Computed values

Formula	Space group	Method	r2SCAN gap without SOC [eV]
Cs4CaSn3Br12	Im-3m, No. 229	DFT (r2SCAN)	1.62